RhOCl (Pmmn), orbitals: Cl O Rh / r²SCAN+rVV10 / Rh d-projected weight of the highest occupied states in a free-standing layer 55 % / Cl s-projected share of the lowest unoccupied states of the isolated monolayer 0.0 % / proportion of chlorine p states at the bottom of the conduction band of a free-standing single layer 15 % / O s-projected share of the lowest unoccupied states of the isolated monolayer 10 % / proportion of oxygen p states at the bottom of the conduction band of a free-standing single layer 1 % / Rh s-projected share of the lowest unoccupied states of the isolated monolayer 0.0 %